Compound & Space group & Case & Functional & Remark & Result \\
\hline
PtPdSi & P4/nmm & neutral Pd-on-Si antisite, 24-atom cell & DFT (PBEsol) & - & electronic density of states near the Fermi level (within about 0.4 eV) 0.364 states/eV per atom \\
GaPd2GdSi2 & Cmmm & - & DFT (PBEsol) & - & electronic density of states near the Fermi level (within about 0.4 eV) 0.523 states/eV per atom; spin polarization ratio near the Fermi energy -43.37 %; polycrystalline shear modulus in the Voigt-Reuss-Hill approximation 59.96 GPa; modulus of elasticity (Hill average) 156.7 GPa; Γ-point frequency of the computational cell's topmost phonon branch 381.4 cm^-1; maximum spin magnetic moment on a single atom 6.952 Bohr magnetons \\
Cu4AgCa & F-43m & neutral copper-on-silver antisite, 24-atom cell & r2SCAN meta-GGA & - & electronic density of states near the Fermi level (within about 0.4 eV) 0.396 states/eV per atom \\
AuNbHf & P4/nmm & zirconium dopant on a hafnium site, 1 in 8 & DFT (PBEsol) & - & electronic density of states near the Fermi level (within about 0.4 eV) 0.762 states/eV per atom \\
WMo3N2 & P-4m2 & - & HSE12s & - & electronic density of states near the Fermi level (within about 0.4 eV) 0.518 states/eV per atom \\
ZnAg2Sc4Mg & R-3m & lead dopant on a magnesium site, 1 in 4 & MS-PBEl & - & electronic density of states near the Fermi level (within about 0.4 eV) 0.849 states/eV per atom \\
Al2NiPtCo4 & C2/m & - & r2SCAN meta-GGA & - & electronic density of states near the Fermi level (within about 0.4 eV) 0.778 states/eV per atom; spin polarization ratio near the Fermi energy -60.48 %; maximum spin magnetic moment on a single atom 1.657 Bohr magnetons \\
Al3RuNb8C4 & Imm2 & tantalum dopant on a niobium site (site 3 of 4), 6.25% Ta & DFT (PBEsol) & - & electronic density of states near the Fermi level (within about 0.4 eV) 0.416 states/eV per atom \\
Hf3TaRu2 & P4/mmm & W substituting for Hf (13-fold site), 1 in 12 & r2SCAN-L & - & electronic density of states near the Fermi level (within about 0.4 eV) 0.605 states/eV per atom \\
Cu2Sb-type manganese aluminum germanide & - & lead dopant on a germanium site, 1 in 8 & DFT (PBEsol) & - & electronic density of states near the Fermi level (within about 0.4 eV) 0.533 states/eV per atom; spin polarization ratio near the Fermi energy -36.48 %; total magnetization of the cell 13.91 Bohr magnetons; maximum spin magnetic moment on a single atom 1.928 Bohr magnetons \\
L12 Pb3U & - & cadmium dopant on a lead site, 1 in 24 & DFT-LDA & not the ground state & electronic density of states near the Fermi level (within about 0.4 eV) 2.049 states/eV per atom; spin polarization ratio near the Fermi energy 62.79 %; total magnetization of the cell 19.25 Bohr magnetons; maximum spin magnetic moment on a single atom 2.199 Bohr magnetons \\
Zn15Cu & P-6m2 & neutral missing zinc atom (site 3 of 5), 48-atom cell & HISS & - & electronic density of states near the Fermi level (within about 0.4 eV) 0.139 states/eV per atom \\
Ba2Ta5O9 & P4/mmm & neutral Ba vacancy, 32-atom cell & DFT (PBEsol) & - & electronic density of states near the Fermi level (within about 0.4 eV) 0.208 states/eV per atom \\
NbSi7C8 & P-4m2 & indium dopant on a silicon site (site 3 of 3), 1 in 14 & r2SCAN meta-GGA & - & electronic density of states near the Fermi level (within about 0.4 eV) 0.197 states/eV per atom \\
In5Ir & I4/mcm & neutral missing indium atom (9-fold site), 24-atom cell & TM & - & electronic density of states near the Fermi level (within about 0.4 eV) 0.386 states/eV per atom \\
ordered Ge2.5Si2.5C & P1 & phosphorus dopant on a silicon site (site 5 of 5), 1 in 10 & DFT-LDA & - & electronic density of states near the Fermi level (within about 0.4 eV) 0.224 states/eV per atom \\
Al3Ti2Hf2 & Cmmm & neutral aluminum-on-titanium antisite, 28-atom cell & r2SCAN meta-GGA & - & electronic density of states near the Fermi level (within about 0.4 eV) 0.579 states/eV per atom \\
Ga6Fe6Mn & Immm & neutral missing gallium atom (10-fold site), 26-atom cell & r2SCAN meta-GGA & - & electronic density of states near the Fermi level (within about 0.4 eV) 0.459 states/eV per atom; spin polarization ratio near the Fermi energy -25.42 %; total magnetization of the cell 32.59 Bohr magnetons; maximum spin magnetic moment on a single atom 3.974 Bohr magnetons \\
2H-niobium diselenide & P63/mmc & - & GFN1-xTB (tight binding) & doubtful: it relaxed to a cell whose proportions differ from the given one's by over 8% & electronic density of states near the Fermi level (within about 0.4 eV) 1.109 states/eV per atom \\
Sc5Sb4Se & Immm & neutral selenium-on-antimony antisite (site 2 of 2), 30-atom cell & OFR2 & - & electronic density of states near the Fermi level (within about 0.4 eV) 0.362 states/eV per atom \\
Co6CaAs4 & P-6m2 & iridium dopant on a cobalt site (11-fold site), 1 in 18 & r2SCAN+rVV10 & - & electronic density of states near the Fermi level (within about 0.4 eV) 0.647 states/eV per atom \\
GaZnMg & P-6m2 & indium dopant on a zinc site, 1 in 12 & vdW-DF2 & - & electronic density of states near the Fermi level (within about 0.4 eV) 0.284 states/eV per atom \\
RuSr2LiO6 & Fm-3m & neutral missing ruthenium atom, 40-atom cell & optB88-vdW & - & electronic density of states near the Fermi level (within about 0.4 eV) 0.658 states/eV per atom \\
ordered SrMg0.5Zn0.5 & Fm-3m & - & DFT (PBEsol) & - & electronic density of states near the Fermi level (within about 0.4 eV) 0.790 states/eV per atom \\